First-principles data

## In<sub>5</sub>AsSb<sub>4</sub> (100) (No. 82), 10.2 Å thick film
HSE results
remark: doubtful: the cells may differ in a second way, such as a distortion that only some of them made, so their differences needn't come from the stated change
calculated band gap: 1.27 eV

## BaPd2Ga (P63/mmc), (10-10) surface, 11.4 Å film
GGA-PBEsol results
calculated band gap: 0.00 eV

## In<sub>8</sub>P<sub>4</sub>As<sub>3</sub>Sb (No. 156), neutral Sb-on-P antisite (site 3 of 4), simulation box of 48 atoms
r²SCAN results
mean outward relaxation of the nearest neighbours around the defect: 0.198 Å
greatest distance moved by any host atom: 0.205 Å

## NiB (No. 63), O at the B position, sublattice concentration 1/12
PBEsol+U results
density of states N(E) averaged over approximately E<sub>F</sub> ± 0.4 eV: 0.299 states/eV per atom